DFT results

Within rev-vdW-DF2 on r²SCAN+rVV10 geometries, the reaction Si-N + HF → Si-F + H-N of one molecule with one Si-N bond in amorphous Si4O5N2 (at one 1.62 Å bond picked for a low transition state, with the attacked Si bonded to 4 N, and the leaving N to 2 Si at an angle of 142° to the bond) (remark: not checked against measurements; a learned potential made the glass) is found to have an encounter complex energy relative to the infinitely separated molecule and glass of -0.48 eV.